[DFT (PBEsol)] Ca1 Ge1 Pt1 (P2_1/c): density of states within about 0.4 eV of the Fermi energy = 0.300 states/eV per atom
[HSE06 hybrid DFT] B2 Ba1 Ir1 Rh1 (I-4m2), neutral barium self-interstitial (Ba_i), 25-atom cell: density of states within about 0.4 eV of the Fermi energy = 0.276 states/eV per atom
[r2SCAN meta-GGA] C1 Hf3 N3 Zr3 (P1), substitutional tin on the zirconium site (Sn_Zr) (next to 2 C and 4 N), 1 in 9: density of states within about 0.4 eV of the Fermi energy = 0.447 states/eV per atom
[DFT-LDA] La2Rh3Zn (R-3m): density of states within about 0.4 eV of the Fermi energy = 0.475 states/eV per atom